Within optB88-vdW//rev-vdW-DF2, Mo((CH3)3CN)2Cl2 adsorbed on Mo(110) precovered with 24.0 B per nm² (cell cross-section 1.75 nm^2) (remark: the same calculation in rev-vdW-DF2 missed its lab check on clean surfaces; an adsorbed state may be short-lived; the search may have missed a lower arrangement of the layer) is found to have a binding energy to the surface (negative if bound) of -3.40 eV.
Within r2SCAN, an O atom (neighbours In at 2.14 Å (which has 4 O), In at 2.14 Å (4 O), In at 2.17 Å (6 O), Zn at 2.19 Å (4 O); 1.96 Å from the defect) at an O vacancy holding one H (charge -1; as H on metal; the missing O was bonded to 3 In and 1 Zn; nearest metals In at 2.0 Å, Zn at 2.2 Å, In at 2.3 Å, In at 2.3 Å and Ga at 3.0 Å) in amorphous In-Ga-Zn-O (In:Ga:Zn = 3:1:1) (remark: not checked against measurements; a learned potential made the glass; it may ionize in a larger cell; metals trap two of the electrons, and in HSE06 such forms are almost never as stable as charge +1; includes a lasting rearrangement of the glass; without the cell's charged background, about 0.2 eV higher per unit of positive charge; with the core hole its sign may differ) is found to have an initial-state contribution to the O 1s binding energy shift from the average over O atoms in the defect-free film of 0.08 eV and an initial-state chemical shift of the O 1s XPS binding energy from the same atom's defect-free value of 0.65 eV.
A phosphorus interstitial defect in PbZrO3 in Pbam was studied in r2SCAN with HSE06 band edges (remark: a lower state may be missing; an unsure finite-size correction; the host's gap is unsure), where its transition level ε(+5/+3) measured from the VBM equals 2.00 eV and its transition level ε(+5/+3) measured down from the CBM equals 1.85 eV.
A pair made of scandium incorporated on the silicon sublattice and beryllium incorporated on the silicon sublattice in 4H-SiC (polytype 4H, defect charge -1, local symmetry C1) was studied in PBEsol at r2SCAN's lattice (remark: the structure may be metastable in r2SCAN; the structure changed as it relaxed), where its mean Be–C distance over 3 neighbors of the defect Be atom in a 96-site cell with one k-point equals 1.806 Å.
An O atom (neighbours Zn at 1.94 Å (which has 3 O), Zn at 1.97 Å (4 O), Zn at 1.99 Å (3 O), Zn at 2.03 Å (4 O); 2.61 Å from the defect) at an O vacancy (charge 0; the missing O was bonded to 2 In and 2 Zn; nearest metals In at 1.7 Å, Zn at 1.7 Å, In at 2.4 Å, Zn at 2.7 Å and Zn at 3.1 Å) in amorphous In-Ga-Zn-O (In:Ga:Zn = 5:1:6) was studied in LAK with a full core hole on r2SCAN geometries (remark: such values missed their lab check; a learned potential made the glass), where its O K-edge XANES onset shift (same atom, with defect minus without) equals -0.21 eV and its shift in the center of gravity of the O K-edge absorption relative to the same atom without the defect equals -0.11 eV.
Within r2SCAN, one Co atom inserted into an a-C:H network containing 36% hydrogen (net charge -1, mean of per-cell minimum-energy sites) (remark: this method missed its lab check; the glass is a bond-switching model; charge or spin leaves the guest in some cells) is found to have a shortest interatomic distance from Co of 1.74 Å.
2H-WSe2 (P63/mmc) with Te on 2.08% of the Se sites (6.7×10²⁰ cm⁻³) (bulk layered crystal, periodic array of neutral dopants, at the undoped r2SCAN+rVV10 lattice, no spin-orbit coupling) was studied in TASK on r2SCAN+rVV10 geometries (remark: not checked against measurements), where its number of free charge carriers in the host bands per impurity atom equals 0.00.
the reaction Rh(cod)(Cp)* → Rh(cyclo[CCHCHCHCH])(cod)* + H* on Rh(211) precovered with 1.1 (Cp) per nm² (1.78 nm² cell, cod: 1,5-cyclooctadiene) was studied in harmonic transition-state theory on RPBE//rev-vdW-DF2 (remark: may be too fast, as any rise to the separated fragments isn't counted), where its common logarithm of the reaction probability per surface collision from the gas phase at 300 °C, layer blocking not included equals -20.2.
Within PBEsol ΔSCF on r2SCAN+rVV10 geometries, an N atom (in NH2; bonded to 2 H, and to 2 Pt of the surface) of the adsorbed product of the step NH3 → NH2* + H* (NH3 dissociates at a bond to H) on bare Pt(111) (coverage 0.94 per nm²) (remark: the program warned about the relaxation's electronic state; the product may have lower forms) is found to have a BE(N 1s) relative to the Fermi edge with single-line experimental calibration of 398.46 eV.
The reaction In(NH2)3* → In vacancy + In(NH2)3(g) at a top In atom (originally bonded to 3 O and 3 F) on F-terminated bixbyite In2O3(111) (3.4 F nm⁻²) (1.78 nm^2 surface supercell) was studied in RPBE//r2SCAN+rVV10 (remark: not checked against measurements), where its E_des of the etch product equals 3.10 eV.
The etch step (*Ge)2(*GeH)Si(OH) + HF(g) + HF(g) → (*Ge)2(*GeH)SiF + HF(g) + H2O(g) (HF replacing OH, with a second HF as the proton's relay) on Si0.5Ge0.5(100), with OH on each dimer's Si and H on its Ge, on alternate sides of the row (at the Si that starts bonded to O at 1.66, Ge at 2.39, Ge at 2.39 and Ge at 2.46 Å, whose 1.66 Å bond breaks, 1.22 nm² cell) was studied in transition-state theory on RPBE//r2SCAN+rVV10 (remark: r2SCAN+rVV10 missed its lab check on barriers; one random arrangement of the alloy), where its log10 of the rate constant in s⁻¹ for reaction from the adsorbed state at 25 °C equals -3.5, its log10 of the rate constant in s⁻¹ for reaction from the adsorbed state at 250 °C equals 3.2 and its log10 of the rate constant in s⁻¹ for reaction from the adsorbed state at 600 °C equals 6.6.
A neutral Zn atom on Ga's site in GaSb(110) clean surface (periodic surface cell, 1.58 nm²) was studied in RPBE//r2SCAN+rVV10 (remark: r2SCAN+rVV10 missed its lab check), where its E_seg(6→surface), negative = favourable equals 0.04 eV, its E_seg (layer 6 → layer 2), negative if favorable equals 0.01 eV, its E_seg(6→3), negative = favourable equals 0.03 eV and its segregation energy from layer 6 to layer 4, negative if favorable equals 0.00 eV.
A Zn atom (bonded to 4 O at 1.92 to 2.06 Å) in amorphous InZnO_x (In/Zn = 1/5) (undefected host, quenched structure no. 5) was studied in HSE06 on r2SCAN geometries (remark: such values missed their lab check; a learned potential made the glass), where its zinc-67 quadrupolar coupling C_Q equals -18.4 MHz.
Within r2SCAN on r2SCAN+rVV10 geometries, a Cl atom (in Cl2Ge; bonded to Ge; one of 2 alike) of the adsorbed product of the step O-H* + O-GeCl3* → (O)2GeCl2* + HCl (earlier: GeCl4 binds at O-H and loses Cl as HCl) on amorphous SiO2 with 4.1 OH per nm² (coverage 0.69 per nm²) (remark: one small patch, and a learned potential made the glass; the surface is metastable, as it has a lower form; the product may have lower forms) is found to have a ground-state QTAIM charge of Cl of -0.48 e, a Bader charge of Cl with the core hole (hole charge included) of 0.17 e and an extra electrons in the adsorbate's Bader volumes with the core hole relative to the ground state (overestimate of charge transfer) of 0.21.
Within DD-PBE0 on HSE06 geometries, mercury incorporated on the aluminum sublattice in wurtzite AlN in P63mc (charge +1, spin 1, about Cs symmetry, nucleus: N with 3 Al at 1.85 to 1.90 Å and 1 Hg at 2.11 Å, 3.52 Å from the atom with the most spin, mean of 2 alike) is found to have a ¹⁴N Fermi contact hyperfine constant of 1.17 MHz, a ¹⁴N anisotropic hyperfine constant b (A∥ = a + 2b) of 3.93 MHz, a quadrupolar coupling constant CQ for nitrogen-14 of 3.02 MHz and a ∫(ρ↑ − ρ↓) dV over the atom's Voronoi cell of 0.175 electrons.
interstitial S in the subsurface of Si-terminated ZrSi2(021) (cell axes with c < a < b, S density 1.6 nm⁻², best site from 0 to 2.58 Å into the slab) was studied in RPBE on rescaled rev-vdW-DF2 geometries (remark: the same calculation in rev-vdW-DF2 missed its lab check on pure metals; metastable, as a structure with a displaced host atom lies over 1 eV lower), where its energy change on absorbing S from H2S(g) and releasing H2(g) (negative if energetically favourable) equals 2.84 eV and its energy relative to adsorbed S equals 4.49 eV.
A C atom (in C2H6GaO; bonded to 3 H and C) of the adsorbed product of the step O-GaEt2* + H2O → O-GaEt(OH)* + C2H6 (earlier: GaEt3 binds at O-H and loses Et as C2H6) on monoclinic HfO2(-111) hydroxylated to 2.3 bridged and 2.3 terminal OH groups/nm² (surface coverage 0.76 nm⁻²) was studied in PBEsol ΔSCF on r2SCAN+rVV10 geometries (remark: not checked against measurements; the product may have lower forms), where its BE(C 1s) − BE(C 1s of C bonded to 3 H and C in gaseous GaEt3) equals -0.21 eV.
Within rev-vdW-DF2, the reaction Ru(Me-amd)2(CO)2* → Ru(CH3NC(CH3)NCH2)(Me-amd)(CO)2* + H* on Ru(10-15) precovered with 5.9 Al per nm² (1.69 nm² cell, Me-amd: N,N'-dimethylacetamidinate) (remark: this method missed its lab check on clean surfaces' barriers) is found to have a transition-state energy relative to the adsorbed reactant of 0.74 eV and an ETS − E(gas-phase reactant) of -3.42 eV.
Within RPBE on r2SCAN geometries, molybdenum incorporated on the hafnium sublattice in HfC in Fm-3m (remark: not checked against measurements) is found to have a heat of solution of molybdenum (references: bulk Mo and bulk Hf) of 2.07 eV.
The reaction F(g) → F(surface) on Cu(100) slab, initially bare, with F surface coverage of 11.8 atoms per square nanometre (1.01 nm^2 surface supercell) was studied in r2SCAN+rVV10 (remark: this method missed its lab check; a rebuilt layer, which a real surface needn't reach), where its average ΔE of reaction over the coverage range from zero to the present coverage equals -3.99 eV.
Within transition-state theory on r2SCAN+rVV10, the reaction NH3(g) + C2H5* → NH2* + C2H6(g) (exchange with a surface group; the molecule's H atom bonds to the surface group's C atom, and the rest of the molecule stays on the surface) at a surface In atom on otherwise adsorbate-free InN(11-20) surface (H on an adjacent N, 1.40 nm² surface cell) (remark: not checked against measurements; the barrier may be largely the molecule's release from another site) is found to have a log10(rate/s⁻¹) per free site from the gas at 1 Torr, 550 °C of 1.9, a log10(rate/s⁻¹) per free site from the gas at 1 Torr, 700 °C of 2.0, a log10 of the rate constant in s⁻¹ from the adsorbed state at 400 °C of 1.0, a log10 of the rate constant in s⁻¹ from the adsorbed state at 550 °C of 3.2 and a log10 of the rate constant in s⁻¹ from the adsorbed state at 700 °C of 4.7.
Within dielectric-dependent r2SCAN hybrid on r2SCAN geometries, Au substituting for Ge at the 90° Shockley partial in Ge in Fd-3m (Burgers vector 1/6⟨112⟩, line along ⟨110⟩, glide plane (111), core structure: glide set, with the double-period reconstruction, one defect per 16.1 Å of line) (remark: the same calculation in r2SCAN missed its lab check in Si; an electronic state is unsure) is found to have a defect–dislocation binding energy for q = -1, positive for attraction of 1.35 eV.
An O atom (bonded to 2 In and 2 Ga; to 1 In and 2 Ga without the defect; 2.56 Å from the defect) at an O vacancy holding one H (charge -1; as H on metal; the missing O was bonded to 1 In, 1 Ga and 1 Zn; nearest metals In at 1.9 Å, Ga at 2.0 Å, Zn at 2.4 Å, In at 2.5 Å and Ga at 3.0 Å) in amorphous In-Ga-Zn-O (In:Ga:Zn = 3:2:1) was studied in HSE06 on r2SCAN geometries (remark: such values missed their lab check; a learned potential made the glass; it may ionize in a larger cell; metals trap two of the electrons, and in HSE06 such forms are almost never as stable as charge +1; includes a lasting rearrangement of the glass), where its ¹⁷O quadrupole coupling constant (C_Q) equals 1.65 MHz.
Within r2SCAN+rVV10//rev-vdW-DF2, the ALD surface step Al(N(CH3)2)F2* → AlF2* + N(CH3)2* on the Al/Ru-terminated RuAl(110) slab (remark: this method puts whole depositions too far uphill; the slab's lower magnetic state isn't used) is found to have an energy change of the surface reaction, each species adsorbed on its own of 0.53 eV.
Within binary-encounter-Bethe (BEB) theory on G0W0 levels//ωB97X-D3(BJ), gaseous WHCl5 (name: pentachlorohydridotungsten) (remark: not checked against measurements) is found to have a kiz (Maxwellian, Te = 2 eV) of 4.3e-16 m³/s, a kiz (Maxwellian, Te = 3 eV) of 4.2e-15 m³/s, a kiz (Maxwellian, Te = 5 eV) of 3e-14 m³/s and a kiz (Maxwellian, Te = 10 eV) of 1.6e-13 m³/s.
An O atom (neighbours Ga at 1.85 Å (which has 4 O), Zn at 1.92 Å (4 O), In at 2.06 Å (4 O); 3.03 Å from the defect) at an O vacancy (charge 0; the missing O was bonded to 1 In, 1 Ga and 1 Zn; nearest metals Ga at 1.7 Å, Zn at 1.7 Å, In at 2.9 Å, Ga at 3.1 Å and Ga at 3.2 Å) in amorphous In-Ga-Zn-O (In:Ga:Zn = 1:2:1) (broadened by 1 eV, energy scale aligned to the experimental peak of ZnO) was studied in LAK with a full core hole on r2SCAN geometries (remark: such values missed their lab check; a learned potential made the glass; includes a lasting rearrangement of the glass), where its E_onset (O K-edge, σ = 0.25 Mb) equals 531.72 eV, its O K-edge XAS intensity-weighted average energy (IWAE, 528–548 eV) equals 538.42 eV, its O K-edge XANES peak energy (peak 1 of 4) equals 534.6 eV, its E_peak (O K-edge XAS, 2nd of 4 peaks) equals 536.9 eV, its energy of the 3rd of 4 absorption maxima at the oxygen K edge equals 539.2 eV and its O K-edge XANES peak energy (peak 4 of 4) equals 544.9 eV.
the aqueous reaction of water with the SiCN model cluster Si(NH2)3-N(CH3)SiH3 that breaks the Si–N bond (alt. to lowest path found, associative mechanism, pure H₂O, 3 additional explicit H₂O) was studied in PBE0-D3(BJ)/SMD//B3LYP-D4 (remark: this method missed its lab check; ωB97M-V's Si-N barriers are far below those from measured etch rates), where its overall free-energy barrier ΔG‡ (25 °C, largest climb from the reactants or any earlier minimum) equals 90.4 kJ mol⁻¹.
Within r2SCAN, a Zn atom (bonded to 4 O; 2.45 Å from the defect) at interstitial H (charge +1; as a hydroxyl; nearest metals Zn at 2.3 Å, Zn at 2.4 Å, Zn at 2.5 Å, In at 2.6 Å and Zn at 2.7 Å) in amorphous InZnO_x (In/Zn = 1/2) (remark: not checked against measurements; a learned potential made the glass; includes a lasting rearrangement of the glass; without the cell's charged background, about 0.2 eV higher per unit of positive charge; with the core hole its sign may differ) is found to have an initial-state contribution to the Zn 1s binding energy shift from the average over Zn atoms in the defect-free film of -0.02 eV and an initial-state chemical shift of the Zn 1s XPS binding energy from the same atom's defect-free value of 0.09 eV.
An O atom (bonded to 4 Zn; 3.15 Å from the defect) at an O vacancy holding one H (charge -1; as H on metal; the missing O was bonded to 4 Zn; nearest metals Zn at 1.6 Å, Zn at 1.8 Å, Zn at 2.1 Å, Zn at 2.3 Å and Zn at 3.1 Å) in amorphous GaZnO_x (Ga/Zn = 1/5) was studied in HSE06 on r2SCAN geometries (remark: such values missed their lab check; a learned potential made the glass; it may ionize in a larger cell; metals trap two of the electrons, and in HSE06 such forms are almost never as stable as charge +1), where its ¹⁷O quadrupole coupling constant (C_Q) equals -2.66 MHz.
The reaction La* + 3 CH3COOH(g) → La vacancy holding 3 H + La(CH3COO)3(g) at a top La atom (originally bonded to 6 O) on bare hexagonal La2O3(0001) (1.20 nm² cell) was studied in rev-vdW-DF2//r2SCAN+rVV10 (remark: r2SCAN+rVV10 missed its lab check on which materials etch), where its net reaction energy per atom removed equals -1.34 eV.
Within transition-state theory with Eckart tunneling on PW6B95-D3(BJ)//ωB97X-D3(BJ), SiH3N(CH3)2 + CH3CH2OH → SiH3OCH2CH3 + HN(CH3)2 (gas-phase protonolysis) (remark: the same calculation in ωB97M-V missed its lab check on rates) is found to have a log10 of the high-pressure-limit rate constant (cm³ molecule⁻¹ s⁻¹) at 100 °C of -23.2, a log10 of the high-pressure-limit rate constant (cm³ molecule⁻¹ s⁻¹) at 200 °C of -21.6, a log10 of the high-pressure-limit rate constant (cm³ molecule⁻¹ s⁻¹) at 300 °C of -20.6 and a log10 of the high-pressure-limit rate constant (cm³ molecule⁻¹ s⁻¹) at 400 °C of -19.8.
antipolar orthorhombic (Pbca) Hf0.5Zr0.5O2 with Lu on 6.25% of the cation sites and compensating vacancies on 1.56% of the O sites (clamped to the polar phase's (001) plane at -2% biaxial strain, in its own lowest orientation, one quasi-random Hf15Zr15Lu2O63 cell) was studied in HSE06 on r2SCAN+rVV10 geometries (remark: not checked against measurements), where its energy difference from the polar Pca2_1 film, E − E_film(Pca2_1) equals -42.7 meV per formula unit.